Simulation summary

At the HSE06 hybrid DFT level, CaFeSb2O6 [R3] (on the lattice of CaFeBi2O6) shows a calculated band gap of 2.24 eV.
According to r2SCAN+D3(BJ), bismuth telluride [No. 164] (+2% (0001) biaxial strain, out-of-plane dimension fixed) has a hole mass (harmonic mean over directions) of 0.443 m_e, an energy relative to the unstrained cell of 6.773 meV/atom and a mean in-plane stress, positive in tension of 1.494 GPa. As measured, unstrained Bi2Te3 (R-3m) has a hole mass of 0.21 m_e (300 K).
According to r2SCAN meta-GGA, VSiGe [No. 151] (remark: doubtful: it includes the strain energy of another functional's geometry) has a formation energy of -0.26 eV per atom.
At the DFT (PBEsol) level, ZnRh$_{2}$Ca$_{2}$ [No. 71] shows a bulk modulus of 83 GPa.
At the DD-RSH-CAM level, C$_{2}$N$_{2}$S$_{2}$Se [No. 62] (external pressure of 0.5 GPa) shows a calculated smallest direct gap of 4.538 eV.
According to r2SCAN meta-GGA, Zn$_{2}$CoMn [No. 139] (external pressure of 3 GPa) has a calculated band gap of 0.00 eV.
At the GW (G₀W₀@r2SCAN) level, SrSi2-type barium disilicide (-1.2% biaxial strain parallel to (001)) (remark: doubtful) shows a calculated band gap of 0.30 eV. Experiment gives unstrained BaSi2 (phase not stated) a band gap of 1.3 eV (indirect, approximate).
According to r2SCAN meta-GGA, GaLaB$_{2}$O$_{6}$ [No. 148] (constrained to the YGaB$_{2}$O$_{6}$ lattice) has an elastic constant C33 of 209.5 GPa, an elastic constant C44 of 57.67 GPa, a Poisson's ratio (Hill average) of 0.375, a longitudinal speed of sound in a polycrystal of 7.447 km/s, a transverse speed of sound in a polycrystal of 3.329 km/s and an elastic Debye temperature of 516.5 K.